Cs6Pb5InBr18 [P-1], (101) surface; r2SCAN+rVV10 (remark: perhaps lowered by a distortion); surface energy σ: 0.22 J/m²
ringwoodite (Mg$_2$SiO$_4$); DFT-r2SCAN; crystal density: 3.57 g/cm³; decomposition energy (negative if stable): 55 meV/atom; cohesion energy: 5.80 eV per atom; vs measured: density = 3.56 g/cm³ (ringwoodite, calculated (X-ray) density, Mg end-member)
manganese iron silicide (MnFe$_3$Si$_4$) [R3, rhombohedral]; DFT-r2SCAN; crystal density: 6.25 g/cm³; decomposition energy (negative if stable): 24 meV/atom; cohesion energy: 4.77 eV per atom; Fermi-level density of states: 0.53 per eV per atom
Al8 Cu15 In8 Rh1 S32 [P2, monoclinic]; r2SCANh; ΔH$_f$: -0.83 eV per atom
Lu2C [P42/mnm]; r2SCAN+D4 (remark: with most of the surface rearranged); elongation of the Wulff shape: 1.44; flatness of the Wulff polyhedron: 1; surface area fraction of the dominant form on the equilibrium crystal shape: 36 %; weighted surface energy of the Wulff shape: 1.33 J/m²; formation energy ΔE$_f$ for a 5 nm crystallite: -0.175 eV per atom; sphericity of the Wulff shape: 0.94
TaNiGe [Pnma], (210) surface, slab: large; learned potential, on a structure that it relaxed and DFT didn't; hydrogen adsorption energy predicted by a machine-learning interatomic potential on a structure optimised by the potential rather than by DFT: -0.79 eV; nitrogen adsorption energy predicted by a machine-learning interatomic potential on a structure optimised by the potential rather than by DFT: -0.80 eV; adsorption energy of H relative to that of N from a machine-learned potential, on a structure relaxed with that potential rather than DFT: 0.01 eV
Cs3Li2CuTe3 [Cmme], (001) surface; r2SCAN+rVV10 (remark: the crystal distorts in a learned potential); electron affinity (semilocal DFT): 0.30 eV; E$_{vac}$ − E$_{VBM}$ (semilocal DFT): 2.45 eV
aluminum chromium telluride (Al$_2$CrTe$_4$) [P$\bar{3}$m1, trigonal]; r2SCAN+rVV10 (remark: the magnetic order is undecided); maximum local moment m$_{max}$: 3.72 μB; magnetization: 0.22 T; abs((N_↑ − N_↓)/(N_↑ + N_↓)) at E$_F$: 87 %; energy by which FM order is favored over the best competing order: 2 meV per magnetic atom
vanadium selenide (V$_2$Se$_9$) [C2/c, monoclinic], (010)-oriented surface; DFT-r2SCAN (remark: on (010), next to Se); dissociative adsorption barrier of gas-phase H$_2$ (r2SCAN): 1.28 eV; final-state energy for H$_2$ dissociation onto adjacent sites (r2SCAN): 0.83 eV; r2SCAN TS energy for H$_2$ dissociation relative to the gas-phase molecule and clean surface: 1.28 eV
nickel boride (Ni$_2$B) [I4/mcm, tetragonal], (211)-oriented surface, slab: large; BEEF-vdW, on RPBE's structures; BEEF-vdW hydrogen adsorption energy E$_{ads}$: -0.38 eV
aluminum tantalum nitride (Al$_3$TaN$_4$) [P3m1, trigonal]; DFT-r2SCAN; crystal density: 6.26 g/cm³; decomposition energy (negative if stable): 143 meV/atom; cohesion energy: 6.16 eV per atom; Fermi-level density of states: 0.03 per eV per atom
Cs3 N8 Si2 W2 [Pmm2, orthorhombic]; DFT-r2SCAN (remark: the magnetic order is undecided); maximum local moment m$_{max}$: 0.25 μB; magnetization: 0.04 T
Co1 Mn1 Ni1 Sb2 Ti1 [R3m, rhombohedral]; DFT-r2SCAN; atomic volume: 17.0 Å³/atom
yttrium bismuth oxide (YBi$_3$O$_6$) [R$\bar{3}$, rhombohedral]; DFT-r2SCAN; G: 33 GPa; Young's modulus: 82 GPa
lanthanum molybdenum boride (LaMoB$_4$) [Pbam, orthorhombic], (211)-oriented surface; DFT-r2SCAN; surface energy σ: 2.19 J/m²
Mg1 O4 Si1 Zn1 [Pnma, orthorhombic]; DFT-r2SCAN; ΔH$_f$: -2.64 eV per atom